compound; symmetry; system; functional; remark; result
tetragonal Cd₂SnSiAs₄; I4̄; In atom occupying a Cd lattice site, site 2a at 0 0 0; DFT-HSE06; -; "ε(+1/0) − E_v 0.91 eV; E_c − ε(+1/0) 0.00 eV"
rhombohedral Sr₃WO₆; R3̄; C atom occupying an O lattice site, site 18f at 0.03 0.18 0.41; DFT-HSE06; further charges may be stable; "ε(+1/-2) − E_v 3.31 eV; E_c − ε(+1/-2) 1.43 eV"
CdTeS (S content 88.6%); F4̄3m; random substitutional alloy; r2SCAN+rVV10; -; heat of formation -0.74 eV/atom
orthorhombic C₆H₂Cl₄InN₂S₄; Cmcm; (001) slab, 0.5 Cl (out of S₂Cl) termination above a half layer of InCl₂, N, S₂Cl₀.₅ (out of S₂Cl), 2 C, C₂H₂, 2 C and S₂Cl; r2SCAN+rVV10; -; out-of-plane displacement of outer chlorine atoms (positive away from the slab centre) -1.11 Å
orthorhombic Li₂CuO₂; Immm; (101) slab, Li termination above O, from the bulk band edges; DFT-HSE06; -; E_vac − E_CBM 2.32 eV
BaPt5; P6/mmm; (10-11) surface, ending in Pt over Pt and BaPt2 and, on the other side, ending in Pt over BaPt2; DFT-r2SCAN; -; "surface energy γ̄ (mean of top and bottom surfaces) 1.62 J/m²; isotropic part of the mean tensile surface stress 1.5 N/m"
tetragonal DyB₂C₂; P4/mbm; (101) slab, Dy termination above BC; DFT-r2SCAN; -; WF 2.60 eV
beta-Ga2O3; C2/m; N on O's site next to Zr on Ga's site; DFT-HSE06; "N_O–Zr_Ga(+5) may not be converged; the host may rearrange around N_O–Zr_Ga(+5)"; association energy for Fermi level at the host's own trapped hole's level (positive = bound) -2.37 eV
triclinic Ag₁₀Si₄O₁₃; P1̄; As atom occupying a Si lattice site, site 2i at 0.07 0.97 0.25, in equilibrium with the phases into which the crystal would decompose; r2SCAN with HSE06 band edges; -; defect formation energy at mid-gap 0.40 eV
Sr2Bi2O2S3; C2/m; Sr vacancy; DFT-HSE06; -; "ε(+4/-2) − E_v 0.82 eV; E_c − ε(+4/-2) 1.25 eV"
Hg3Te2Br2; I213; (100) surface, ending in half a plane of Br over half a plane of Hg, half a plane of Br and Hg; r2SCAN+rVV10; -; out-of-plane displacement of outer bromine atoms (positive away from the slab centre) 0.50 Å
hexagonal ZnWN₂; P6₃/mmc; Ce atom occupying a Zn lattice site, in equilibrium with the phases into which the crystal would decompose; r2SCAN with HSE06 band edges; further charges may be stable; defect formation energy at mid-gap 2.19 eV
rhombohedral ZnGa₄As₄S; R3m; As vacancy, site 3a at 0 0 0.95; r2SCAN with HSE06 band edges; further charges may be stable; "ε(+3/+1) − E_v 0.08 eV; E_c − ε(+3/+1) 1.35 eV; ε(+1/-1) − E_v 0.67 eV; E_c − ε(+1/-1) 0.75 eV"
tetragonal CuBS₂; I4̄2d; B vacancy; r2SCAN with HSE06 band edges; -; "ε(+1/0) − E_v 0.28 eV; E_c − ε(+1/0) 2.49 eV; ε(-2/-3) − E_v 1.03 eV; E_c − ε(-2/-3) 1.73 eV"
Nb₂SnC MAX phase; -; (101̄1) slab, Nb termination above C; DFT-r2SCAN; -; WF 3.57 eV
hexagonal CoSn; P6/mmm; (0001) slab, Co₃Sn termination above 2 Sn; DFT-r2SCAN; -; WF 4.34 eV
tetragonal CuAlSe₂; P4₂/m; (101) slab, Se termination above AlSe, from the bulk band edges; r2SCAN+rVV10; -; E_vac − E_CBM 3.35 eV
hexagonal LiDySn; P6₃mc; (0001) slab, a half layer of Dy termination above Li; DFT-r2SCAN; -; WF 2.27 eV
Sr₂V₀.₆₂₅Sn₀.₃₇₅O₄; I4/mmm; random substitutional alloy; r2SCAN+U; -; heat of formation -2.90 eV/atom
GaN; -; Ga interstitial next to an Al atom occupying a Ga lattice site; DFT-r2SCAN; Al_Ga–Ga_i(+3) has rearranged away from the named sites; association energy for (Al_Ga–Gaᵢ) (q = +3) formed from Al_Ga (q = 0) + Gaᵢ (q = +3) (positive = bound) 0.45 eV
BaPd2SnBi; P21/m; (001) surface, ending in half a plane of Ba over Pd; r2SCAN+rVV10; -; WF 1.84 eV
rhombohedral SrSc₃(BO₃)₄; R32; (011̄2) slab, a half layer of O termination above ScB, a half layer of O and O; DFT-r2SCAN; -; surface energy 0.94 J/m²
Cd2Sn2As3P; C2; (001) surface, ending in half a plane of As over Cd, from the bulk band edges; r2SCAN+rVV10; -; E_vac − E_CBM 4.57 eV
hexagonal Ca₆GaN₅; P6₃/mcm; Ca vacancy; r2SCAN with HSE06 band edges; further charges may be stable; PL FWHM (300 K, electron capture, initial charge +3) 0.45 eV